Simulation summary

| Formula | System | Method | Remark | EB(Hf 4f7/2) − EB(substrate Hf 4f7/2) [eV] |
|---|---|---|---|---|
| hydroxylated monoclinic HfO2(-111), with 2.3 terminal OH and 2.3 bridging OH per nm² | surface Hf atom (bonded to 7 O, and to F of the adsorbate; 1.9 Å below the adsorbate-free surface's top heavy atom) beside reacted ClF3 (split into ClF2 (on Hf) and F (on Hf)), coverage 0.76 per nm² | PBEsol ΔSCF on r2SCAN+rVV10 geometries | its lab check passed, but had no case like this; other products may be lower; less sure for a transition metal in a compound | 0.56 |